DFT results

A15 Mo3Al [Pm-3n], Sn substituting for Mo, 1 in 24; r²SCAN; unit-cell edge length a 4.969 Å; avg. dopant–NN distance (14 neighbors) 2.925 Å; relative change in mean atomic volume 1.393 %
Pd₄CuIn₃ [P4/mmm]; r²SCAN; unit-cell edge length a 3.229 Å; unit-cell parameter c 12.59 Å
Nb₂W₂S₇Te [P3m1], Sb-for-Nb substitution (Sb_Nb) (3-fold site), 16.7% Sb; r2SCAN+D3(BJ); unit-cell edge length a 3.252 Å; unit-cell parameter c 25.69 Å; avg. dopant–NN distance (3 neighbors) 2.467 Å; relative change in mean atomic volume 0.805 %
CuZn₁₅ [P6̄m2]; r²SCAN; unit-cell edge length a 5.394 Å; unit-cell parameter c 8.766 Å
CoPd7 [C2/m]; r²SCAN; unit-cell edge length a 5.464 Å; cell length b 5.463 Å; unit-cell parameter c 8.291 Å
Ta3B4 [Immm], V substituting for Ta (12-fold site), 1 in 15; r²SCAN; unit-cell edge length a 3.123 Å; cell length b 3.275 Å; unit-cell parameter c 13.98 Å; avg. dopant–NN distance (12 neighbors) 2.424 Å; relative change in mean atomic volume -0.885 %
ScRhPt₂ [P4/mmm], Hf-for-Sc substitution (Hf_Sc), 1 in 8; r²SCAN; unit-cell edge length a 3.926 Å; unit-cell parameter c 4.003 Å; avg. dopant–NN distance (12 neighbors) 2.793 Å; relative change in mean atomic volume 0.202 %
Ti₃TaAl₂C₂ [P3m1]; r²SCAN; unit-cell edge length a 3.052 Å; unit-cell parameter c 13.81 Å
TaRuPd2 [P4/mmm]; r²SCAN; unit-cell edge length a 3.827 Å; unit-cell parameter c 4.066 Å
Ba₃Mg₂Al₇ [R3̄m], Si-for-Al substitution (Si_Al) (6-fold site), 1 in 28; r²SCAN; unit-cell edge length a 5.974 Å; unit-cell parameter c 28.68 Å; avg. dopant–NN distance (6 neighbors) 2.999 Å; relative change in mean atomic volume -0.676 %
ordered Cd₀.₂₅Hg₀.₇₅Se [Pmn2₁]; r²SCAN; unit-cell edge length a 8.717 Å; cell length b 7.556 Å; unit-cell parameter c 7.148 Å
In₃N₂As [P3m1], Sn-for-In substitution (Sn_In) (site 1 of 6), 1 in 18; r²SCAN; unit-cell edge length a 3.779 Å; unit-cell parameter c 18.78 Å; average nearest-neighbor distance at the doped site 2.132 Å; relative change in mean atomic volume 0.528 %